First-principles data

When Sr2Na4Se3S (Cm) is calculated with HSE (remark: doubtful: it includes the strain energy of another functional's geometry), the energy relative to the composition-weighted average of SrNa₂S₂ and SrNa₂Se₂ in their P3̄m1 forms is 4.352 meV/atom. We ran DFT-LDA on SrNa2SeS (C2/m) (remark: doubtful: it includes the strain energy of another functional's geometry) and found that its energy relative to the composition-weighted average of SrNa₂S₂ and SrNa₂Se₂ in their P3̄m1 forms is 6.683 meV/atom.